Simulation summary

r2SCAN molecular dynamics predicts that the recoil ejection of HfF from the surface of hydroxylated monoclinic HfO2(-111) (2.3 terminal and 2.3 bridging OH per nm²) with OH replaced by F at 4.6 per nm² (19.54 eV recoil along the outward surface normal applied to HfF as a unit, bridging ligands included, 5 Hf-O, 1 Hf-F and 1 F-Hf surface bonds, Hf 1.19 Å beneath the topmost atom, 1.31 nm² supercell, T = 0 K, single MD trajectory) (remark: may be off, as the trajectory didn't conserve energy well) has a change in potential energy ΔU at t = 147.75 fs of 11.36 eV, a change in potential energy ΔU at t = 201.37 fs of 13.23 eV and a change in potential energy ΔU at t = 270 fs of 14.31 eV. r2SCAN molecular dynamics predicts that the recoil ejection of F from the surface of (111) face of silicon with F at a coverage of 7.8 nm⁻² substituting for Cl in an original termination of one Cl per outermost atom (6.741 eV primary knock-on atom F in the topmost position, 1 F–Si bond to the slab, directed along the normal toward vacuum, 1.15 nm² cell, 0 K, one simulation) has a change in potential energy ΔU at t = 6.85 fs of 1.76 eV, a change in potential energy ΔU at t = 15.34 fs of 3.55 eV, a change in potential energy ΔU at t = 26.68 fs of 4.78 eV, a change in potential energy ΔU at t = 39.22 fs of 5.50 eV and a change in potential energy ΔU at t = 58.15 fs of 5.93 eV.